DFT results

With LAK on r2SCAN geometries, we obtain for a Zn atom (bonded to 3 O; to 4 O without the defect; 2.30 Å from the defect) at an O vacancy (charge 0; the missing O was bonded to 1 In, 1 Ga and 1 Zn; nearest metals Ga at 1.5 Å, In at 1.7 Å, Zn at 2.3 Å, In at 3.2 Å and Zn at 3.4 Å) in amorphous phase of In-Ga-Zn-O with 4:2:3 cation stoichiometry (remark: such values missed their lab check; a learned potential made the glass) a ⁶⁷Zn C_Q of 49.4 MHz.
Calculations on the reaction Ir(MeCp)(cod)* → Ir(cyclo[CCH2CH2CHCHCH2CH2CH])(MeCp)* + H* on Ir(111) precovered with 5.6 NH per nm² (1.61 nm² cell, cod: 1,5-cyclooctadiene) with r2SCAN+rVV10//rev-vdW-DF2 (remark: the same calculation in rev-vdW-DF2 missed its lab check on clean surfaces' barriers; the layer has a lower arrangement that the search missed; the search may have missed a lower arrangement of the layer; any barrier to entering the layer is left out) yield a transition-state energy relative to the gas-phase reactant of -0.35 eV.
Calculations on the reaction Co(iPr-amd)* → Co* + iPr-amd* on Co/Si-terminated CoSi(100) (iPr-amd: N,N'-diisopropylacetamidinate) with optB88-vdW//rev-vdW-DF2 (remark: the same calculation in rev-vdW-DF2 missed its lab check; DFT didn't follow the whole path) yield an activation barrier relative to the adsorbed reactant of 1.33 eV.
Calculations on CH3CHNCH3/RhAl(110) with mixed Al/Rh termination with detailed balance with unit sticking on rev-vdW-DF2 (remark: this method missed its lab check on binding energies) yield a base-10 logarithm of the desorption rate constant in s⁻¹ at 200 °C of 6.8, a base-10 logarithm of the desorption rate constant in s⁻¹ at 300 °C of 8.8 and a base-10 logarithm of the desorption rate constant in s⁻¹ at 400 °C of 10.1.
With r2SCAN, we obtain for a Zn atom (bonded to 4 O; 3.55 Å from the defect) at an O vacancy holding one H (charge +1; as H on metal; the missing O was bonded to 4 Zn; nearest metals Zn at 2.0 Å, Zn at 2.0 Å, Zn at 2.0 Å, Zn at 3.0 Å and Zn at 3.4 Å) in amorphous In-Ga-Zn oxide (In:Ga:Zn = 1:1:4) (remark: not checked against measurements; a learned potential made the glass; without the cell's charged background, about 0.2 eV higher per unit of positive charge; with the core hole its sign may differ) a Zn 1s binding energy shift in the initial-state approximation, relative to the Zn mean in the pristine film of 0.10 eV and an initial-state Zn 1s core-level binding energy shift relative to the same atom in the defect-free structure of 0.14 eV.
With rev-vdW-DF2 with HSE06 band edges, we obtain for interstitial Mg in α-aluminium trifluoride (each chemical potential set to the energy per atom of the pure element) (remark: a lower state may be missing; an unsure finite-size correction; not checked against measurements) a defect formation energy E^f for a mid-gap Fermi level of -1.78 eV and a favored charge state for the Fermi level at the gap center of 2 e.
Calculations on a single Ru adatom on Rh(100) with transition-state theory on r2SCAN+rVV10 (remark: this method missed its lab check on barriers; the program warned about an electronic state; functionals disagree on its spin) yield a single-path hopping rate in the most favorable direction at 25 °C of 2.3e-05 s⁻¹, a single-path hopping rate in the most favorable direction at 100 °C of 0.062 s⁻¹, a single-path hopping rate in the most favorable direction at 250 °C of 500 s⁻¹ and a single-path hopping rate in the most favorable direction at 400 °C of 74000 s⁻¹.
Calculations on HfN in Fm-3m (in tension along [100], other stresses relaxed) with r2SCAN yield a lowest vibrational frequency of a small supercell strained 5% in tension (rigid translations removed, imaginary shown as negative) of 2.19 THz and a lowest vibrational frequency of a small supercell strained 7.5% in tension (rigid translations removed, imaginary shown as negative) of 1.42 THz.